Simulation summary

formula, symmetry, case, method, remark, result
Sn2Ge5, "P-1, No. 2", "Si_Ge (site 2 of 5), 1 in 20", OFR2, doubtful: it includes the strain energy of another functional's geometry, substitution energy E_sub 0.10 eV
(101)-oriented LaGa6 surface, "P4/nbm, No. 125", 9.4 Å film, r²SCAN, -, work function Φ 4.27 eV
BaSrSi, "Pnma, No. 62", -, PBEsol, -, softest optical mode frequency at q = 0 (negative if unstable) 45.13 cm^-1
NiAu4Sn10, "R-3m, No. 166", -, r²SCAN, -, electronic DOS in a window of about ±0.4 eV centered on the Fermi energy 0.436 states/eV per atom